First-principles data

Formula & Symmetry & Method & Result \\
\hline
CsKHfO3 & I4mm & HSE06 & computed smallest direct gap 4.50 eV \\
SnWO4 & C2/c & r²SCAN & net magnetization 0.0 μB/atom \\